According to DFT-r2SCAN, an O atom (bonded to 2 In and 1 Zn; 3.50 Å from the defect) at an O vacancy (charge +2; the missing O was bonded to 1 In, 2 Ga and 1 Zn; nearest metals Ga at 2.1 Å, In at 2.2 Å, Ga at 2.3 Å, Zn at 2.4 Å and Ga at 3.6 Å) in amorphous InGaZnO4 (cooled at 270 K/ps) (remark: such values missed their lab check; a learned potential made the glass) has a ¹⁷O NMR quadrupolar coupling parameter C_Q of 5.45 MHz and an EFG asymmetry parameter η of 0.57.
According to HSE06 on r2SCAN geometries, an O atom (bonded to 3 In and 1 Zn; to 2 In and 2 Zn without the defect; 3.58 Å from the defect) at an O vacancy holding one H (charge +1; as H on metal; the missing O was bonded to 3 In and 1 Zn; nearest metals In at 2.0 Å, In at 2.3 Å, In at 2.5 Å, Zn at 2.6 Å and Zn at 2.6 Å) in amorphous In-Zn-O with In:Zn = 1:1 (remark: such values missed their lab check; a learned potential made the glass) has a ¹⁷O NMR quadrupolar coupling parameter C_Q of -1.29 MHz.